| crystal | space group | method | result |
|---|---|---|---|
| tetragonal Ba₂CuHgO₄ | P4/mmm, no. 123 | r²SCAN shifted to the HSE06 gap | refractive index at 589 nm (across c) 2.71; refractive index at 589 nm (along c) 2.33 |
| triclinic C₈H₁₆N₄S₂ | P1̄, no. 2 | r²SCAN+rVV10 shifted to the HSE06 gap | refractive index at 589 nm (at 34° from c) 1.66; refractive index at 589 nm (at 25° from b) 1.79; refractive index at 589 nm (at 10° from a) 1.99 |
| monoclinic RbYHgO₃ | P2₁/m, no. 11 | r²SCAN shifted to the HSE06 gap | refractive index at 589 nm (along a) 1.84; refractive index at 589 nm (along b) 1.88; refractive index at 589 nm (perpendicular to the ab plane) 2.14 |
| monoclinic CsCuZrBr₆ | C2, no. 5 | r²SCAN+rVV10 shifted to the HSE06 gap | refractive index at 589 nm (at 6° from c) 1.92; refractive index at 589 nm (nearly perpendicular to the bc plane) 2.02; refractive index at 589 nm (along b) 2.08 |
| rhombohedral Ba₂CmSbO₆ | R3̄, no. 148 | r²SCAN shifted to the HSE06 gap | refractive index at 589 nm (across c) 2.01; refractive index at 589 nm (along c) 2.00 |
| triclinic C₁₆H₁₄Cl₂N₂ | P1̄, no. 2 | r²SCAN+rVV10 shifted to the HSE06 gap | refractive index at 589 nm (nearly perpendicular to the ab plane) 1.80; refractive index at 589 nm (at 42° from b) 1.82; refractive index at 589 nm (at 27° from a) 1.89 |
| monoclinic RbSbCl₂F₂ | P2/c, no. 13 | r²SCAN+rVV10 shifted to the HSE06 gap | refractive index at 589 nm (along b) 1.69; refractive index at 589 nm (at 48° from a) 1.79; refractive index at 589 nm (at 32° from c) 2.01 |
| triclinic C₁₂H₁₂AgK₅N₂O₂₂S₄ | P1̄, no. 2 | r²SCAN+rVV10 shifted to the HSE06 gap | refractive index at 589 nm (at 19° from a) 1.59; refractive index at 589 nm (at 30° from b) 1.91; refractive index at 589 nm (at 5° from c) 2.07 |
| Tl2TeI2Br4 | I4/m | r²SCAN+rVV10 shifted to the HSE06 gap | refractive index at 589 nm (across c) 2.77; refractive index at 589 nm (along c) 3.29 |
| orthorhombic Y₂TiS₅ | Pnma, no. 62 | r²SCAN shifted to the HSE06 gap | refractive index at 589 nm (along a) 3.40; refractive index at 589 nm (along b) 3.88; refractive index at 589 nm (along c) 3.48 |
| orthorhombic BiCrO₄ | Cmmm, no. 65 | r²SCAN+U shifted to the HSE06 gap | refractive index at 589 nm (along a) 2.75; refractive index at 589 nm (along b) 2.53; refractive index at 589 nm (along c) 2.58 |
| monoclinic Na₂PbTcCl₈ | P2/m, no. 10 | r²SCAN+rVV10 shifted to the HSE06 gap | refractive index at 589 nm (at 39° from a) 2.00; refractive index at 589 nm (along b) 2.11; refractive index at 589 nm (at 39° from c) 2.14 |
| monoclinic BaLaAlSe₄ | P2₁/m, no. 11 | r²SCAN+rVV10 shifted to the HSE06 gap | refractive index at 589 nm (at 54° from c) 2.56; refractive index at 589 nm (along b) 2.58; refractive index at 589 nm (at 36° from a) 2.61 |
| monoclinic Rb₂CeSc₂S₆ | C2/m, no. 12 | r²SCAN+rVV10 shifted to the HSE06 gap | refractive index at 589 nm (perpendicular to the ab plane) 2.18; refractive index at 589 nm (along a) 2.50; refractive index at 589 nm (along b) 2.50 |
| Rb5CuO2(CO3) | Pmm2 | r²SCAN shifted to the HSE06 gap | refractive index at 589 nm (along a) 1.61; refractive index at 589 nm (along b) 1.69; refractive index at 589 nm (along c) 1.67 |
| CaZn3(CO3)4 | R32 | r²SCAN shifted to the HSE06 gap | refractive index at 589 nm (across c) 1.79; refractive index at 589 nm (along c) 1.60 |
| monoclinic C₉H₁₂INO₃ | P2₁, no. 4 | r²SCAN+rVV10 shifted to the HSE06 gap | refractive index at 589 nm (at 33° from c) 1.76; refractive index at 589 nm (along b) 1.81; refractive index at 589 nm (at 39° from a) 1.82 |
| triclinic K₂InVBr₆ | P1̄, no. 2 | r²SCAN+U+rVV10 shifted to the HSE06 gap | refractive index at 589 nm (at 46° from b) 1.18; refractive index at 589 nm (nearly perpendicular to the bc plane) 1.94; refractive index at 589 nm (at 42° from c) 2.11 |
| rhombohedral Sm₆IrO₁₂ | R3̄, no. 148 | r²SCAN shifted to the HSE06 gap | refractive index at 589 nm (across c) 2.53; refractive index at 589 nm (along c) 2.55 |
| triclinic Li₆Sn₂O₇ | P1̄, no. 2 | r²SCAN shifted to the HSE06 gap | refractive index at 589 nm (at 42° from c) 1.76; refractive index at 589 nm (at 44° from a) 1.78; refractive index at 589 nm (at 15° from b) 1.79 |
| trigonal SrCrOsO₆ | P312, no. 149 | r²SCAN shifted to the HSE06 gap | refractive index at 589 nm (across c) 0.47; refractive index at 589 nm (along c) 2.75 |
| rhombohedral K₂SrNb₆Cl₁₈ | R3̄, no. 148 | r²SCAN shifted to the HSE06 gap | refractive index at 589 nm (across c) 1.95; refractive index at 589 nm (along c) 2.06 |
| monoclinic NaWO₂(PO₄) | P2₁/c, no. 14 | r²SCAN shifted to the HSE06 gap | refractive index at 589 nm (along a) 1.77; refractive index at 589 nm (along b) 1.86; refractive index at 589 nm (perpendicular to the ab plane) 1.89 |
| Rb3AgGe4 | Pmmn | r²SCAN shifted to the HSE06 gap | refractive index at 589 nm (along a) 3.47; refractive index at 589 nm (along b) 3.23; refractive index at 589 nm (along c) 4.24 |
| C3H7O2N | P-1 | r²SCAN+rVV10 shifted to the HSE06 gap | refractive index at 589 nm (at 15° from c) 1.45; refractive index at 589 nm (at 26° from b) 1.57; refractive index at 589 nm (at 21° from a) 1.60 |
| rhombohedral VFe₄AlSi₂ | R3̄m, no. 166 | r²SCAN shifted to the HSE06 gap | refractive index at 589 nm (across c) 6.29; refractive index at 589 nm (along c) 6.25 |
| orthorhombic BeSeO₃·H₂O | P2₁2₁2₁, no. 19 | r²SCAN shifted to the HSE06 gap | refractive index at 589 nm (along a) 1.65; refractive index at 589 nm (along b) 1.76; refractive index at 589 nm (along c) 1.75 |
| tetragonal Rb₂MnH₅ | P4/mmm, no. 123 | r²SCAN shifted to the HSE06 gap | refractive index at 589 nm (across c) 1.78; refractive index at 589 nm (along c) 2.09 |
| triclinic C₁₆H₁₄N₂O₃ | P1̄, no. 2 | r²SCAN+rVV10 shifted to the HSE06 gap | refractive index at 589 nm (at 13° from b) 1.66; refractive index at 589 nm (at 27° from a) 1.90; refractive index at 589 nm (at 36° from c) 1.96 |
| rhombohedral CuCrS₂ | R3m, no. 160 | r²SCAN shifted to the HSE06 gap | refractive index at 589 nm (across c) 3.71; refractive index at 589 nm (along c) 4.12 |
| trigonal BiCo(PO₄)₂ | P3̄m1, no. 164 | r²SCAN+U shifted to the HSE06 gap | refractive index at 589 nm (across c) 2.30; refractive index at 589 nm (along c) 2.38 |
| C28H26Mn2N4O10 | P-1 | r²SCAN+rVV10 shifted to the HSE06 gap | refractive index at 589 nm (at 25° from a) 1.56; refractive index at 589 nm (at 29° from c) 1.82; refractive index at 589 nm (at 46° from b) 1.94 |